With PBEsol, we obtain for a monoclinic Zn5Cu4Ba2(100) slab (space group C2/m) (10.2 Å thick film) a surface formation energy of 1.08 J/m2. With BLYP, we obtain for an orthorhombic Pd2Nb(010) slab (space group Immm) (5.9 Å thick film) (remark: doubtful: it includes the strain energy of another functional's geometry) a surface formation energy of 1.80 J/m2. With HSE12, we obtain for a monoclinic Sn4Cu2Ni(010) slab (space group C2/m) (8.2 Å thick film) (remark: doubtful: it includes the strain energy of another functional's geometry) a surface formation energy of 0.89 J/m2. With PBEsol, we obtain for the (110) surface of WMo9 (space group P4/mmm) (4.4 Å film) a surface formation energy of 3.04 J/m2. With SCAN, we obtain for a monoclinic IrSb2(001) slab (space group P21/c) (6.1 Å thick film) (remark: doubtful: it includes the strain energy of another functional's geometry) a surface formation energy of 1.02 J/m2. Calculations on a tetragonal InRh2Zr2(100) slab (space group P4/mbm) (11.2 Å thick film) with r²SCAN+D3(BJ)-ATM+SOC yield a surface formation energy of 2.00 J/m2. With BEEF-vdW, we obtain for the (100) surface of TaRh2 (space group Cmmm) (5.8 Å film) (remark: doubtful: it includes the strain energy of another functional's geometry) a surface formation energy of 2.59 J/m2. Calculations on a monoclinic PtNi2F8(001) slab (space group C2/m) (8.3 Å thick film) with r²SCAN+rVV10 (remark: not the ground state; doubtful: it includes the strain energy of another functional's geometry) yield a surface formation energy of 0.37 J/m2. Calculations on the (100) surface of Zr2Ni2Sb (space group P4/mbm) (10.2 Å film) with MACE-MPA-0 (machine-learned potential) yield a surface formation energy of 1.55 J/m2. With LDA, we obtain for an orthorhombic PdCsCl3(010) slab (space group Ibam) (13.6 Å thick film) (remark: doubtful: it includes the strain energy of another functional's geometry) a surface formation energy of 0.21 J/m2. Calculations on a tetragonal MoGeO4(110) slab (space group I41md) (6.8 Å thick film) with PBEsol yield a surface formation energy of 0.83 J/m2. With PBEsol, we obtain for a rhombohedral BiLuO2(11-20) slab (space group R-3m) (5.1 Å thick film) a surface formation energy of 1.05 J/m2. Calculations on an orthorhombic VMgO3(110) slab (space group Cmcm) (9.3 Å thick film) with HSE06 yield a surface formation energy of 1.28 J/m2. Calculations on the (11-20) surface of HgZn3S3Se (space group R3m) (3.9 Å film) with r2SCAN yield a surface formation energy of 0.31 J/m2. Calculations on the (10-11) surface of Ta5Nb2Ni6 (space group R-3m) (12.5 Å film) with HSE06 (remark: doubtful: it includes the strain energy of another functional's geometry) yield a surface formation energy of 2.86 J/m2. Calculations on a monoclinic La3NPSb(110) slab (space group P21/m) (11.5 Å thick film) with AM05 (remark: doubtful: it includes the strain energy of another functional's geometry) yield a surface formation energy of 0.79 J/m2.